Cu2CoGeSe4 (I-42m) / r2SCAN meta-GGA (remark: not the ground state) / theoretical Eg 0.0 eV
Nb3Si5C8 (P3m1), at 3 GPa / optPBE-vdW / theoretical Eg 0.0 eV